DFT results

HSE06 hybrid DFT predicts that Nb5RuSiGe [No. 25] (1/1 superlattice) has a calculated bandgap energy of 0.00 eV.
HSE06 hybrid DFT gives LaNiSnSi [Cmcm] a calculated bandgap energy of 0.00 eV.
SOGGA11-X gives Ba3STeSe [No. 10] (1/1 superlattice) a calculated bandgap energy of 4.14 eV.
TPSSh predicts that GeS2 [I-42d] has a calculated bandgap energy of 3.46 eV. Experiment gives GeS2 (amorphous) an optical gap of 3.2 eV (298 K, approximate).
HSE06 hybrid DFT gives HfSc2Cu [P4/mmm] a calculated bandgap energy of 0.00 eV.
GW (G₀W₀@r2SCAN) gives CuBSeS [No. 24] (1/1 superlattice) a calculated bandgap energy of 2.24 eV.
OFR2 predicts that Cr2Co2AlGa [No. 38] (1/1 superlattice) has a calculated bandgap energy of 0.00 eV.
r2SCANh gives PbSeS [No. 18] (2/2 superlattice) a calculated bandgap energy of 1.11 eV.
GW (G₀W₀@r2SCAN) predicts that KRbBr2F2 [No. 65] (1/1 superlattice) has a calculated bandgap energy of 5.47 eV.
LC-ωPBE+SOC predicts that Pb2CdSe3 [Immm] has a calculated bandgap energy of 4.25 eV.
HSE06 hybrid DFT predicts that Rb2AgCuTe2 [No. 187] has a calculated bandgap energy of 1.25 eV.
HSE06 hybrid DFT gives NiC (nickel monocarbide) [No. 63] a calculated bandgap energy of 0.00 eV.
WC predicts that KNaPo [P4/nmm] has a calculated bandgap energy of 1.19 eV.
vdW-DF3-opt2 gives NbMo5 [No. 12] a calculated bandgap energy of 0.00 eV.
PBE0 predicts that ScTaIr2Sb2 [No. 31] has a calculated bandgap energy of 2.03 eV.
HSE06 hybrid DFT predicts that AgAuAl2S4 [No. 156] (3/3 superlattice) has a calculated bandgap energy of 2.06 eV.